With DFT (r2SCAN), we obtain for the (102) face of BiSc2O2 (I4/mmm) a surface energy of 0.83 J/m².